First-principles data

Calculations on face-centered cubic Hf with r2SCAN+rVV10 yield an interfacial adhesion work with MgO(001) computed using r2SCAN+rVV10 of 2.09 J m⁻².

Calculations on YCoSi2 (Cmcm) with r2SCAN+rVV10 yield an interfacial adhesion work with MgO(001) computed using r2SCAN+rVV10 of 0.73 J m⁻².

Calculations on tetragonal Th2Ge (#140) with r2SCAN+rVV10 yield an interfacial adhesion work with MgO(001) computed using r2SCAN+rVV10 of 0.98 J m⁻², a γ_int with MgO(001) (r2SCAN+rVV10) of 1.99 J m⁻² and a ratio of work of adhesion to work of cohesion for the interface with MgO(001) (DFT, r2SCAN+rVV10) of 0.29.

With r2SCAN+rVV10, we obtain for tetragonal Nb2Mo (#139) an interfacial adhesion work with MgO(001) computed using r2SCAN+rVV10 of 0.87 J m⁻².

Calculations on tetragonal TiTaC2 (#123) with r2SCAN+rVV10 yield an interfacial adhesion work with MgO(001) computed using r2SCAN+rVV10 of 2.48 J m⁻².

With r2SCAN+rVV10, we obtain for rhombohedral La2Rh (#166) (remark: relaxed again to a c axis 7% shorter than its try's) an interfacial adhesion work with MgO(001) computed using r2SCAN+rVV10 of 0.43 J m⁻².

Calculations on trigonal BiTe (#164) with r2SCAN+rVV10 yield an interfacial adhesion work with MgO(001) computed using r2SCAN+rVV10 of 0.31 J m⁻² and a γ_int with MgO(001) (r2SCAN+rVV10) of 1.11 J m⁻².